Simulation summary

compound	space group	system	measured	method	remark	result
HfVO4	P4/nmm, #129	-	-	DFT (r2SCAN)	-	theoretical band gap 0.00 eV
Fe5Ga2Si	I4/mmm, #139	under biaxial strain of -0.75% in the (001) plane	-	DFT (PBEsol)	-	εzz (z normal to the (001) plane) 0.817 %
RbSrCl3	R-3, #148	-	-	hybrid DFT (HSE06)	-	electron effective mass 0.46 m0
AgBSe2	I-42d, #122	-	-	DFT (PBEsol)	-	ΔEf -0.06 eV atom⁻¹
VRu2MoN4	P3m1, #156	-	-	DFT (PBEsol)	-	cell volume per atom 9.4 A^3/atom
TaCd	Cmme, #67	-	-	WC	-	average DOS within approximately ±0.2 eV of the Fermi level 0.515 states/eV per atom; mean magnitude of the group velocity on the Fermi surface 4.962 10⁵ m/s
AlGaS2Se	Cmc21, #36	-	-	HSE06+D3(BJ)	-	theoretical Eg (direct) 3.359 eV; optical transition energy (median) 7.139 eV
Co10NiPtAl4	Imm2, #44	uniaxial ε_[100] = -4.5%, ε⊥ = 0	-	DFT (PBEsol)	doubtful	strain energy per atom 26.80 meV/atom
Nb5Ir	Cmmm, #65	-	-	DFT (r2SCAN)	-	ΔEf -0.31 eV atom⁻¹
C2H6Br5SeTa	Cmc21, #36	-	-	PET-OMat-S+D3(BJ) (machine-learned potential)	-	lowest optical phonon frequency at Γ (imaginary shown as negative) 18.62 1/cm
Si13C	Imm2, #44	under 20 GPa pressure	-	DFT (PBEsol)	-	cell volume per atom 15.8 A^3/atom
wurtz-stannite Cu2ZnGeSe4	-	-	-	rVV10	-	ΔEf -0.33 eV atom⁻¹
ThBi	R-3m	-	-	DFT (PBEsol)	-	calculated density 12.24 g/cm3; average nearest-neighbor distance ⟨dNN⟩ 3.358 Å; lattice constant a 3.627 Å; cell parameter along the c axis 15.75 Å; smallest separation between any bismuth atom and another atom 3.358 Å
Zn4SnTe4Se	Cm, #8	-	-	DFT (PBEsol)	-	electron effective mass 0.67 m0
CrB	P63/mmc, #194	-	CrB (orthorhombic, Cmcm): formation enthalpy -75.4 kJ/mol	DFT (PBEsol)	-	ΔEf 0.05 eV atom⁻¹
CoFe7B4	Amm2, #38	-	-	PET-OMat-S (machine-learned potential)	-	lowest optical phonon frequency at Γ (imaginary shown as negative) 124.2 1/cm